Computed values

| Compound | Symmetry | System | Functional | Computed direct gap Eg,dir [eV] |
|---|---|---|---|---|
| Ti2N2O | I4/mmm | on the lattice of Zr2N2O | CAM-B3LYP | 5.005 |